Calculated properties

When the (103) surface of Na2Cd3HfO6 in Fddd is calculated with DFT (r2SCAN), the valence band maximum below the vacuum level is 4.95 eV.
When V₂FeO₆ in C2/c (temperature: 300) is calculated with Boltzmann equation in r2SCAN+U (remark: without scattering by spins), the mean phonon thermal conductivity κph at 300 K calculated using r2SCAN with a Hubbard U correction is 2.47 W m-1 K-1, the minimum over directions of the lattice thermal conductivity κl at 300 K from Boltzmann transport using r2SCAN with a Hubbard U correction is 2.01 W m-1 K-1 and the ratio of maximum to minimum directional lattice thermal conductivity at 300 K from the Boltzmann transport equation with r2SCAN+U is 1.68.